We ran ωB97M-V/SMD//B3LYP-D4 on HBr attack on a GeH$_2$(OH)-TeGeH$_3$ cluster representing GeTe with Ge–Te bond rupture in aqueous medium (3 further explicit waters, etchant at 1 mol/L, its parts already together, direct path with no adduct) (remark: this method missed its lab check) and found that its E$_{elec}$(RC) rel. to isolated reactants is -46.0 kJ/mol and its electronic energy of the product complex relative to the isolated reactants is -2.5 kJ/mol. We ran ωB97M-V/SMD//B3LYP-D4 on the reaction of HF$_2$⁻ with the SiGe oxide model cluster Ge(OH)$_3$-OSiH$_3$ in water that breaks the Ge–O bond (3 further explicit waters, etchant at 1 mol/L, associative path) (remark: this method missed its lab check) and found that its E$_{elec}$(RC) rel. to isolated reactants is -59.2 kJ/mol, its electronic energy of the first transition state (Ge-F bond formation) relative to the separated reactants is -47.3 kJ/mol, its electronic energy of the adduct intermediate relative to the separated reactants is -71.5 kJ/mol, its electronic energy of the second transition state (Ge–O bond breaking with hydrogen transfer) with respect to the isolated reactants is -40.7 kJ/mol and its electronic energy of the product complex relative to the isolated reactants is -94.3 kJ/mol. We ran ωB97M-V/SMD//B3LYP-D4 on the oxidation of the Ge–Si bond in the SiGe cluster model Ge(SiH$_3$)(OH)$_2$-SiH$_3$ by HO$_2$⁻ in water (no further explicit waters, etchant at 1 mol/L, multistep oxidation) (remark: this method missed its lab check; with so few waters the separated reactants lie too high, so the etchant seems too reactive) and found that its E$_{elec}$(RC) rel. to isolated reactants is -46.4 kJ/mol, its electronic energy of the first transition state (Si-O bond formation) relative to the separated reactants is -47.6 kJ/mol, its electronic energy of the first intermediate relative to the separated reactants (with the bond whole) is -84.5 kJ/mol, its electronic energy of the second intermediate relative to the separated reactants (with the bond broken and nothing in its place) is -96.5 kJ/mol, its electronic energy of the third transition state relative to the separated reactants (Ge-O forms and O-O breaks) is -48.5 kJ/mol and its electronic energy of the product complex relative to the isolated reactants is -538.8 kJ/mol. We ran ωB97M-V/SMD//B3LYP-D4 on the aqueous InCl$_2$(H$_2$O)-PH$_2$ + OH⁻ reaction (In–P cleavage, InP cluster model) (3 further explicit waters, etchant at 1 mol/L, hydrolysis) (remark: this method missed its lab check; includes the metal's uptake of water; the metal may hold too few waters) and found that its E$_{elec}$(RC) rel. to isolated reactants is -115.5 kJ/mol, its electronic energy of the first transition state relative to the separated reactants (3 H transfers) is -6.1 kJ/mol, its electronic energy of the intermediate relative to the separated reactants (with the bond whole and no new group other than water on the metal) is -73.0 kJ/mol, its electronic energy of the second transition state (In–P bond breaking) with respect to the isolated reactants is -69.9 kJ/mol and its electronic energy of the product complex relative to the isolated reactants is -72.9 kJ/mol. When aqueous-phase Si–Br cleavage through H$_3$PO$_4$ attack on a Si(SiH$_3$)$_3$–Br cluster representing silicon after halogen etching (3 further explicit waters, etchant at 1 mol/L, associative path) is calculated with ωB97M-V/SMD//B3LYP-D4 (remark: this method missed its lab check), the E$_{elec}$(RC) rel. to isolated reactants is -38.7 kJ/mol, the electronic energy of the first transition state (Si-O bond formation) relative to the separated reactants is -37.4 kJ/mol, the electronic energy of the adduct intermediate relative to the separated reactants is -58.7 kJ/mol and the electronic energy of the product complex relative to the isolated reactants is -50.8 kJ/mol. We ran ωB97M-V/SMD//B3LYP-D4 on the aqueous cleavage of the Si-Si bond of SiH(OSiH3)2-SiH3 (a cluster model of silicon's native oxide) by HF (3 further explicit waters, etchant at 1 mol/L, associative path) (remark: this method missed its lab check) and found that its E$_{elec}$(RC) rel. to isolated reactants is -22.3 kJ/mol, its E$_{el}$(TS1) − E$_{el}$(separated reactants) for Si–F bond formation with 2 H transfers is -11.7 kJ/mol, its electronic energy of intermediate 1 (adduct) referenced to the infinitely separated reactants is -16.8 kJ/mol, its electronic energy at the second saddle point (breaking Si···Si bond) with the separated reactants taken as zero is 25.4 kJ/mol, its electronic energy of the second intermediate (bond cleaved, new group on the central atom) relative to the separated reactants is 13.4 kJ/mol and its relative electronic energy of TS3 (transfer of 2 H, separated reactants = 0) is 14.1 kJ/mol. When the Si-N cleavage reaction in silicon nitride wet etching by aqueous OH⁻ (model cluster Si(NH$_2$)$_3$-N(SiH$_3$)$_2$) (3 further explicit waters, etchant at 1 mol/L, associative path) is calculated with ωB97M-V/SMD//B3LYP-D4 (remark: this method missed its lab check), the E$_{elec}$(RC) rel. to isolated reactants is -32.3 kJ/mol, the electronic energy of the first transition state (Si-O bond formation) relative to the separated reactants is -8.0 kJ/mol, the electronic energy of the adduct intermediate relative to the separated reactants is -48.9 kJ/mol, the electronic energy of the second transition state (Si–N bond breaking) with respect to the isolated reactants is -22.6 kJ/mol and the electronic energy of the product complex relative to the isolated reactants is -85.6 kJ/mol. When the aqueous cleavage of the Si-Ge bond of SiH(OH)2-GeH3 (a cluster model of SiGe) by water (3 further explicit waters, in pure water, associative path) is calculated with ωB97M-V/SMD//B3LYP-D4 (remark: this method missed its lab check), the E$_{elec}$(RC) rel. to isolated reactants is -41.4 kJ/mol, the electronic energy of the first transition state (Si-O bond formation) relative to the separated reactants is 2.9 kJ/mol, the electronic energy of intermediate 1 (adduct) referenced to the infinitely separated reactants is 1.7 kJ/mol, the electronic energy of the second transition state (Si–Ge bond breaking) with respect to the isolated reactants is 44.1 kJ/mol, the electronic energy of the second intermediate (bond cleaved, new group on the central atom) relative to the separated reactants is 21.4 kJ/mol and the TS3 electronic energy (H transfer, vs. free reactants) is 24.0 kJ/mol.